Relaxed structures from a DFT study of interstitial Na at the threading mixed (a+c) dislocation in AlN (P63mc)

They can include metastable forms and reference structures, such as a clean host or a free molecule. Learned potentials proposed many of the starting structures, and made any amorphous part.

The defect in the dipole's cell (Al336N336Na, charge +3, net moment 2 μB), relaxed in r2SCAN:
673
Lattice="18.421 -18.8895 1.8583 18.7425 18.8895 -2.6399 0 0 9.9566" pbc="T T T"
N 13.555 11.779 -1.67
N 22.898 11.659 -1.529
Al 27.474 7.241 -1.414
N 16.711 11.739 -1.436
N 19.836 11.697 -1.404
Al 25.934 9.854 -1.256
N 21.571 14.375 -1.254
N 18.486 14.417 -1.203
N 15.351 14.485 -1.224
Al 24.426 7.21 -1.08
Al 13.497 9.917 -1.128
Al 26.055 4.581 -1.05
Al 15.11 7.19 -0.994
Al 22.874 9.871 -0.989
Al 24.464 12.517 -0.993
Al 18.258 7.206 -0.88
Al 21.364 7.198 -0.908
Al 16.659 9.904 -0.919
Al 19.789 9.887 -0.877
Al 15.152 12.617 -0.852
N 17.319 17.15 -0.903
N 20.398 17.097 -0.944
Al 16.832 4.509 -0.804
Al 19.954 4.514 -0.775
Al 23.029 4.518 -0.848
Al 18.312 12.588 -0.758
Al 21.414 12.565 -0.798
Al 24.846 1.848 -0.685
Al 27.894 2.028 -0.749
Al 34.523 1.009 -0.586
Al 31.445 1.228 -0.563
Al 18.676 1.816 -0.591
Al 21.764 1.817 -0.616
Al 29.578 -0.488 -0.505
Al 17.002 15.334 -0.514
Al 20.095 15.285 -0.543
Al 26.649 -0.809 -0.413
N 31.842 4.664 -0.328
Al 18.927 18.016 -0.232
Al 9.441 0.449 -0.083
Al 33.404 3.718 -0.081
N 7.097 4.41 -0.017
N 30.403 -4.323 0.087
Al 28.617 -3.465 0.072
Al 6.554 0.781 0.058
Al 3.505 0.873 0.08
Al 13.181 -3.685 0.215
N 28.945 4.667 0.313
N 8.831 7.088 0.295
Al 5.43 3.541 0.392
N 10.392 9.892 0.445
N 10.382 4.265 0.474
N 27.42 7.267 0.464
Al 30.34 -6.205 0.568
Al 8.625 3.445 0.602
N 25.895 9.899 0.627
Al 11.772 -6.381 0.712
N 8.73 -4.68 0.685
Al 30.512 3.936 0.722
Al 7.187 6.205 0.696
N 11.963 7.112 0.653
N 7.179 -7.273 0.819
N 26.04 4.564 0.829
N 24.406 7.219 0.806
N 13.514 9.944 0.788
Al 28.996 6.428 0.877
N 15.122 7.191 0.918
N 22.848 9.893 0.902
N 24.417 12.565 0.892
Al 10.254 -9.025 0.979
Al 10.293 -3.896 1.026
N 32.664 -1.597 1.03
N 13.671 4.406 0.954
N 23.038 4.509 1.044
Al 10.36 6.121 1.04
N 18.265 7.207 1.023
N 21.36 7.201 0.986
Al 27.465 9.02 1.045
N 16.661 9.924 0.987
N 19.778 9.903 1.021
N 15.149 12.663 1.048
N 27.947 1.956 1.127
N 16.849 4.493 1.103
N 19.969 4.505 1.125
N 18.288 12.616 1.143
N 21.378 12.597 1.098
Al 8.753 -6.43 1.247
N 5.838 -4.575 1.205
Al 32.305 -3.409 1.246
N 24.874 1.823 1.215
Al 11.926 8.959 1.201
N 34.522 1.033 1.312
N 31.469 1.317 1.316
N 12.485 1.605 1.303
N 15.598 1.761 1.299
N 18.696 1.8 1.31
N 21.787 1.802 1.285
Al 25.97 6.353 1.304
N 29.552 -0.545 1.371
Al 27.596 3.747 1.386
Al 13.553 6.25 1.416
Al 24.408 8.991 1.378
Al 13.501 11.771 1.397
N 20.035 15.32 1.354
N 16.921 15.355 1.378
N 7.79 -1.991 1.518
N 17.424 -0.919 1.549
N 20.507 -0.907 1.512
N 23.587 -0.898 1.493
N 26.65 -0.837 1.481
Al 12.152 3.439 1.523
Al 22.923 6.306 1.543
Al 15.074 9.013 1.475
N 4.728 -1.839 1.624
N 11.308 -1.335 1.618
N 14.339 -0.998 1.608
Al 24.602 3.633 1.633
Al 16.712 6.309 1.599
Al 19.837 6.307 1.635
Al 18.224 9.004 1.596
Al 21.334 8.985 1.563
Al 22.918 11.65 1.561
Al 16.7 11.711 1.639
N 22.323 -14.389 1.714
N 19.206 -14.337 1.735
N 19.225 -3.613 1.732
N 22.313 -3.615 1.703
N 25.424 -3.592 1.738
Al 34.296 -0.785 1.678
Al 15.319 3.58 1.707
Al 21.543 3.61 1.744
Al 19.84 11.676 1.675
N 18.867 18.05 1.665
Al 7.408 -3.776 1.782
N 16.164 -3.634 1.845
Al 31.3 -0.532 1.841
N 9.408 0.479 1.775
Al 18.447 3.611 1.767
N 33.378 3.782 1.785
Al 15.263 14.446 1.764
Al 21.565 14.351 1.825
N 16.144 -14.271 1.894
N 20.926 -11.688 1.867
N 24.073 -11.742 1.923
N 19.42 -8.994 1.946
N 22.538 -9.024 1.919
N 17.831 -6.311 1.944
N 20.925 -6.318 1.856
N 24.047 -6.326 1.889
N 6.562 0.816 1.945
Al 23.366 0.92 1.922
Al 26.471 1 1.87
Al 29.604 1.425 1.929
Al 18.476 14.379 1.856
Al 18.86 -17.97 1.979
N 17.826 -11.647 1.967
N 25.682 -9.042 2.039
Al 4.405 -3.647 2.007
N 28.587 -3.485 1.976
Al 14.123 0.832 1.986
N 3.519 0.895 1.976
Al 17.192 0.897 1.975
Al 20.276 0.907 1.958
N 16.332 -8.985 2.119
N 27.193 -6.289 2.054
N 13.152 -3.76 2.079
Al 33.057 2 2.071
Al 20.38 17.071 2.13
Al 20.733 -15.29 2.224
N 14.754 -11.615 2.236
N 14.773 -6.344 2.171
Al 19.002 -1.803 2.188
Al 22.078 -1.799 2.158
Al 25.161 -1.763 2.157
Al 28.251 -1.619 2.17
Al 11.17 0.524 2.154
Al 17.31 17.121 2.16
Al 17.666 -15.245 2.312
Al 15.939 -1.825 2.263
Al 9.472 -1.484 2.321
Al 6.34 -1.015 2.285
N 5.454 3.57 2.299
Al 22.466 -12.616 2.422
N 13.259 -8.972 2.441
Al 17.729 -4.509 2.434
Al 20.788 -4.509 2.353
Al 23.881 -4.502 2.361
Al 12.902 -1.972 2.369
Al 3.252 -0.921 2.357
Al 19.369 -12.576 2.451
Al 20.972 -9.904 2.501
Al 24.088 -9.938 2.544
Al 19.393 -7.202 2.508
Al 22.485 -7.217 2.475
N 30.371 -6.192 2.466
Al 26.994 -4.448 2.46
N 8.638 3.437 2.489
N 30.401 3.708 2.482
Al 16.312 -12.531 2.639
Al 17.893 -9.879 2.609
Al 25.613 -7.216 2.574
N 11.716 -6.329 2.589
Al 14.72 -4.556 2.633
Al 8.185 1.6 2.637
N 7.216 6.218 2.605
N 11.713 -11.594 2.656
Al 27.226 -9.967 2.74
Al 16.339 -7.207 2.679
Al 5.114 1.746 2.663
Al 2.041 1.807 2.679
N 10.175 -3.632 2.786
Al 31.955 4.611 2.792
N 28.947 6.38 2.752
Al 14.833 -9.855 2.869
N 10.2 -8.987 2.859
Al 28.749 -7.169 2.854
Al 30.226 -4.323 2.884
N 27.421 8.998 2.925
Al 13.283 -12.477 3.022
Al 13.297 -7.207 3.005
Al 7.096 4.375 3.046
N 10.415 6.117 2.962
N 8.706 -6.332 3.127
Al 11.729 -4.545 3.114
N 32.1 -3.472 3.119
N 11.963 8.953 3.118
N 27.513 3.675 3.25
N 25.924 6.32 3.189
Al 11.784 -9.848 3.261
N 13.58 6.237 3.327
N 24.379 8.983 3.266
N 13.511 11.817 3.312
N 12.139 3.438 3.419
Al 29.062 4.643 3.415
N 22.888 6.286 3.437
Al 8.796 7.071 3.359
N 15.087 9.024 3.385
Al 10.274 -7.245 3.465
N 24.546 3.594 3.524
N 16.706 6.301 3.504
N 19.813 6.295 3.535
N 18.219 9.011 3.5
N 21.318 8.983 3.459
Al 10.347 9.864 3.52
N 16.707 11.743 3.548
N 22.912 11.663 3.451
N 34.245 -0.763 3.568
N 15.295 3.559 3.614
N 21.498 3.581 3.643
Al 10.418 4.291 3.557
Al 27.472 7.253 3.563
N 19.846 11.688 3.573
N 7.337 -3.692 3.668
N 31.273 -0.584 3.725
N 18.412 3.588 3.671
Al 11.944 7.114 3.713
Al 25.942 9.881 3.713
N 21.599 14.372 3.719
N 15.429 14.505 3.69
Al 8.927 -4.603 3.815
N 23.323 0.885 3.824
N 26.437 0.964 3.776
N 29.556 1.348 3.816
Al 13.485 9.933 3.836
N 18.56 14.392 3.757
N 18.867 -17.95 3.878
Al 7.232 -7.244 3.912
N 4.347 -3.6 3.897
N 14.094 0.799 3.882
N 17.154 0.864 3.874
N 20.233 0.875 3.86
N 33.031 2.039 3.95
Al 26.052 4.59 3.925
Al 24.429 7.219 3.896
Al 32.674 -1.647 4.042
N 11.152 0.554 4.032
Al 13.654 4.447 4.015
Al 15.107 7.197 3.981
Al 22.878 9.874 3.989
Al 24.478 12.53 3.985
N 20.407 17.095 4.033
N 20.747 -15.27 4.126
N 18.955 -1.835 4.088
N 22.035 -1.83 4.06
N 25.122 -1.797 4.063
N 28.205 -1.671 4.063
Al 23.028 4.523 4.13
Al 18.257 7.207 4.097
Al 21.365 7.199 4.07
Al 16.655 9.907 4.056
Al 19.793 9.883 4.101
Al 15.145 12.645 4.099
N 17.332 17.153 4.074
N 17.666 -15.224 4.205
N 12.874 -2.021 4.249
N 15.888 -1.863 4.162
N 9.404 -1.365 4.217
N 6.281 -0.966 4.187
Al 27.897 2.049 4.215
Al 16.831 4.511 4.174
Al 19.953 4.516 4.203
Al 18.325 12.575 4.215
Al 21.423 12.564 4.176
N 19.365 -12.562 4.346
N 22.478 -12.599 4.324
Al 5.851 -4.604 4.297
N 17.679 -4.538 4.327
N 20.743 -4.534 4.253
N 23.822 -4.531 4.267
N 26.848 -4.511 4.349
N 3.192 -0.879 4.256
Al 24.839 1.858 4.295
N 20.965 -9.9 4.4
N 19.363 -7.214 4.403
N 22.471 -7.23 4.377
Al 34.513 1.004 4.372
Al 31.416 1.226 4.362
Al 12.505 1.681 4.37
Al 15.587 1.791 4.371
Al 18.674 1.819 4.386
Al 21.76 1.821 4.363
Al 17.148 15.32 4.433
Al 20.138 15.28 4.435
N 16.292 -12.513 4.524
N 17.868 -9.876 4.5
N 24.098 -9.937 4.45
N 25.612 -7.239 4.485
N 14.655 -4.593 4.517
Al 29.504 -0.426 4.483
N 8.135 1.663 4.531
Al 17.393 -17.028 4.603
N 16.291 -7.221 4.567
Al 7.731 -2.038 4.606
Al 11.271 -1.219 4.642
Al 17.407 -0.893 4.628
Al 20.48 -0.887 4.591
Al 23.548 -0.872 4.573
Al 26.598 -0.783 4.567
N 1.992 1.845 4.577
N 5.072 1.79 4.563
N 27.253 -9.982 4.657
N 29.766 -4.569 4.672
Al 4.698 -1.868 4.701
Al 14.328 -0.949 4.687
N 31.887 4.696 4.653
Al 18.947 18.021 4.748
Al 19.247 -14.367 4.818
Al 22.344 -14.415 4.789
N 14.79 -9.862 4.754
N 28.761 -7.216 4.767
Al 19.204 -3.596 4.814
Al 22.262 -3.598 4.785
Al 25.303 -3.565 4.833
N 13.238 -12.502 4.898
Al 20.94 -11.699 4.946
N 13.226 -7.226 4.887
Al 20.91 -6.307 4.933
Al 16.167 -3.608 4.93
Al 28.24 -3.478 4.888
Al 9.441 0.471 4.863
Al 33.414 3.71 4.895
Al 16.21 -14.305 4.984
Al 24.065 -11.754 4.993
Al 19.431 -8.992 5.028
Al 22.528 -9.023 4.995
Al 17.837 -6.298 5.028
Al 24.009 -6.315 4.959
N 11.613 -4.593 4.979
Al 6.551 0.781 5.034
N 7.096 4.417 4.961
Al 17.865 -11.658 5.054
N 11.732 -9.868 5.14
Al 25.651 -9.048 5.109
Al 27.123 -6.281 5.122
Al 3.502 0.871 5.056
Al 16.364 -8.981 5.208
Al 13.198 -3.685 5.194
Al 14.816 -11.627 5.328
N 10.204 -7.26 5.339
Al 14.797 -6.326 5.266
N 28.948 4.688 5.277
N 8.835 7.096 5.277
Al 5.43 3.543 5.369
N 27.418 7.266 5.444
N 10.406 9.918 5.437
Al 13.305 -8.979 5.533
Al 30.25 -6.2 5.505
N 10.382 4.262 5.454
Na 30.557 -2.68 5.56
Al 8.619 3.449 5.574
Al 30.532 3.987 5.64
N 11.964 7.113 5.631
N 25.887 9.889 5.6
Al 11.759 -6.344 5.68
N 8.84 -4.549 5.723
Al 7.189 6.211 5.676
Al 11.779 -11.614 5.753
N 7.202 -7.235 5.789
N 26.039 4.568 5.805
N 24.403 7.217 5.783
N 13.523 9.938 5.755
N 13.669 4.398 5.934
Al 28.998 6.437 5.851
N 15.122 7.185 5.895
N 22.846 9.892 5.881
N 24.414 12.566 5.874
Al 10.252 -9.006 5.956
Al 10.409 -3.553 5.986
N 32.698 -1.514 5.995
N 23.039 4.508 6.023
Al 10.361 6.121 6.018
N 18.265 7.204 6.001
N 21.36 7.201 5.965
Al 27.459 9.015 6.021
N 16.663 9.916 5.964
N 19.777 9.902 6
N 15.169 12.675 6.015
N 27.993 1.978 6.104
N 16.848 4.489 6.082
N 19.97 4.503 6.103
N 18.292 12.62 6.12
N 21.376 12.599 6.073
Al 8.778 -6.366 6.207
N 5.861 -4.566 6.175
N 24.886 1.829 6.196
Al 11.932 8.961 6.178
N 29.619 -0.611 6.324
N 34.54 1.069 6.279
N 31.477 1.386 6.259
N 12.491 1.586 6.285
N 15.595 1.752 6.276
N 18.696 1.797 6.289
N 21.791 1.801 6.264
Al 25.967 6.354 6.283
N 20.039 15.321 6.334
N 16.949 15.355 6.33
Al 27.6 3.765 6.354
Al 13.552 6.246 6.395
Al 24.402 8.986 6.356
Al 13.545 11.738 6.369
N 17.342 -16.994 6.498
Al 32.97 -3.19 6.54
N 7.771 -1.939 6.492
N 11.175 -1.558 6.526
N 17.412 -0.922 6.529
N 20.505 -0.907 6.491
N 23.59 -0.897 6.472
N 26.651 -0.808 6.457
Al 12.147 3.435 6.501
Al 22.921 6.305 6.522
Al 15.079 9.003 6.454
Al 21.332 8.984 6.542
Al 22.913 11.649 6.539
N 4.729 -1.836 6.602
N 14.296 -1.011 6.596
Al 24.604 3.635 6.613
Al 16.713 6.304 6.577
Al 19.837 6.305 6.614
Al 18.226 8.999 6.575
Al 16.714 11.697 6.611
N 18.876 18.053 6.642
N 22.323 -14.388 6.692
N 19.208 -14.339 6.713
N 19.222 -3.613 6.712
N 22.315 -3.615 6.688
N 25.433 -3.583 6.742
Al 34.351 -0.717 6.667
N 9.429 0.522 6.738
Al 15.318 3.574 6.686
Al 18.448 3.609 6.746
Al 21.544 3.609 6.723
Al 19.841 11.675 6.654
N 20.928 -11.688 6.846
N 20.926 -6.317 6.834
Al 7.409 -3.723 6.752
N 16.154 -3.637 6.823
N 28.532 -3.407 6.767
Al 31.32 -0.399 6.838
Al 26.503 1.023 6.847
N 33.381 3.79 6.767
Al 21.562 14.349 6.811
N 16.151 -14.276 6.87
N 24.076 -11.737 6.903
N 17.831 -11.648 6.945
N 19.422 -8.994 6.924
N 22.541 -9.022 6.898
N 17.833 -6.31 6.922
N 24.051 -6.32 6.866
N 6.569 0.824 6.928
Al 20.278 0.906 6.938
Al 23.375 0.922 6.9
Al 15.404 14.384 6.864
Al 18.497 14.376 6.857
Al 18.855 -17.973 6.953
N 25.689 -9.032 7.02
N 27.208 -6.259 7.036
Al 4.424 -3.647 6.985
Al 14.127 0.825 6.976
N 3.524 0.896 6.955
Al 17.193 0.895 6.955
Al 29.7 1.719 7.005
N 16.338 -8.985 7.097
N 13.133 -3.79 7.072
Al 22.082 -1.797 7.14
Al 25.175 -1.749 7.144
Al 28.269 -1.582 7.119
Al 11.178 0.544 7.131
Al 33.075 2.018 7.051
Al 20.386 17.073 7.115
Al 20.735 -15.291 7.202
N 14.768 -11.61 7.212
N 14.774 -6.351 7.15
Al 15.926 -1.83 7.243
Al 19 -1.803 7.168
Al 17.327 17.13 7.157
Al 17.669 -15.249 7.287
Al 20.79 -4.508 7.334
Al 9.363 -1.313 7.28
Al 6.316 -1 7.277
Al 3.255 -0.92 7.336
N 5.455 3.577 7.276
Al 19.372 -12.577 7.429
Al 22.469 -12.614 7.401
N 13.268 -8.989 7.416
Al 17.727 -4.509 7.413
Al 23.896 -4.499 7.351
Al 12.867 -2.006 7.355
N 30.373 3.658 7.405
Al 20.975 -9.902 7.479
Al 24.093 -9.931 7.522
Al 19.395 -7.201 7.486
Al 22.491 -7.213 7.452
N 30.436 -6.11 7.455
Al 27.076 -4.414 7.463
N 8.636 3.449 7.466
Al 16.318 -12.535 7.615
N 11.722 -11.595 7.633
Al 17.897 -9.88 7.587
Al 25.626 -7.2 7.55
N 11.718 -6.401 7.559
Al 14.72 -4.566 7.62
Al 8.184 1.624 7.624
Al 5.116 1.754 7.642
N 7.219 6.227 7.584
Al 27.234 -9.953 7.723
Al 16.344 -7.209 7.657
Al 2.047 1.81 7.657
N 28.952 6.36 7.731
Al 14.843 -9.86 7.847
N 10.198 -9.004 7.837
Al 28.778 -7.124 7.832
N 10.102 -3.834 7.762
Al 31.941 4.584 7.768
N 10.416 6.121 7.939
N 27.421 8.985 7.904
Al 13.3 -12.462 8.001
Al 13.309 -7.236 7.98
Al 7.095 4.385 8.025
N 8.683 -6.38 8.085
Al 11.736 -4.66 8.072
N 11.973 8.955 8.094
Al 11.787 -9.853 8.236
Al 30.714 -4.427 8.244
N 32.333 -3.419 8.191
N 27.516 3.662 8.226
N 25.924 6.312 8.169
N 24.371 8.971 8.245
N 13.58 6.234 8.305
Al 8.8 7.081 8.336
Al 10.26 -7.271 8.443
N 12.133 3.431 8.395
Al 29.06 4.63 8.411
N 22.886 6.281 8.416
N 15.094 9.013 8.365
N 21.314 8.983 8.438
N 24.548 3.588 8.504
Al 10.418 4.296 8.536
N 16.708 6.297 8.482
N 19.813 6.293 8.513
N 18.221 9.009 8.478
Al 10.367 9.887 8.49
N 7.285 -3.671 8.61
N 34.264 -0.751 8.552
N 15.295 3.555 8.592
N 18.413 3.585 8.649
N 21.499 3.578 8.621
N 31.324 -0.535 8.69
Al 11.945 7.115 8.692
Al 8.784 -4.688 8.805
N 20.236 0.872 8.839
N 23.33 0.88 8.802
N 26.45 0.949 8.753
N 29.587 1.362 8.848
N 18.873 -17.946 8.855
Al 7.213 -7.269 8.894
N 4.335 -3.598 8.877
N 14.096 0.794 8.867
N 17.156 0.862 8.853
N 33.039 2.047 8.934
N 22.053 -1.831 9.04
N 25.157 -1.796 9.044
N 28.272 -1.705 9.035
N 11.161 0.52 8.988
Al 13.652 4.443 8.994
N 20.75 -15.267 9.104
N 15.89 -1.867 9.136
N 18.962 -1.836 9.066
Al 32.686 -1.598 9.108
N 17.67 -15.216 9.183
N 20.766 -4.531 9.232
N 12.86 -2.03 9.225
N 9.421 -1.406 9.174
N 6.289 -0.965 9.177
N 3.196 -0.876 9.235
N 19.367 -12.559 9.325
N 22.481 -12.593 9.302
Al 5.833 -4.601 9.28
N 17.683 -4.538 9.305
N 23.897 -4.523 9.253
N 20.969 -9.895 9.378
N 24.107 -9.926 9.429
N 19.369 -7.211 9.382
N 22.485 -7.221 9.355
N 27.111 -4.446 9.388
Al 12.501 1.67 9.357
Al 15.588 1.79 9.353
N 16.291 -12.512 9.502
N 17.87 -9.874 9.478
N 16.293 -7.223 9.545
N 25.647 -7.211 9.463
N 14.649 -4.594 9.5
N 8.147 1.651 9.507
N 5.075 1.792 9.539
Al 17.409 -17.014 9.585
N 27.266 -9.962 9.635
Al 7.731 -2.062 9.595
Al 17.411 -0.896 9.605
Al 20.489 -0.89 9.568
Al 23.571 -0.877 9.551
N 1.994 1.846 9.555
N 14.79 -9.872 9.734
N 28.829 -7.15 9.741
Al 4.699 -1.868 9.685
Al 11.285 -1.226 9.699
Al 14.33 -0.955 9.664
Al 19.25 -14.362 9.797
Al 22.345 -14.41 9.768
Al 19.215 -3.597 9.791
Al 22.3 -3.599 9.759
Al 25.422 -3.563 9.795
N 13.229 -12.525 9.881
Al 20.941 -11.695 9.925
N 13.236 -7.241 9.865
Al 20.918 -6.305 9.912
Al 24.03 -6.309 9.94
N 11.616 -4.633 9.934
Al 16.167 -3.61 9.91
Al 16.212 -14.3 9.966
Al 17.865 -11.656 10.033
Al 24.067 -11.746 9.972
Al 19.433 -8.99 10.006
Al 22.533 -9.017 9.973
Al 17.84 -6.299 10.007
N 11.736 -9.88 10.118
Al 25.661 -9.034 10.086
Al 27.172 -6.263 10.105
Al 16.363 -8.984 10.187
Al 14.799 -6.328 10.246
Al 14.811 -11.639 10.31
N 10.206 -7.28 10.321
Al 13.308 -8.989 10.515
Al 11.778 -11.623 10.735
N 17.347 -16.989 11.48
